An In atom (bonded to 6 O at 2.09 to 2.49 Å) in a-InGaZnO₄ at a low density of 5.53 g/cm³ (defect-free, melt-quenched sample 1) was studied in HSE06 on r2SCAN geometries (remark: such values missed their lab check, which had only other elements; a learned potential made the glass), where its quadrupole coupling C_Q of ¹¹⁵In equals -254 MHz.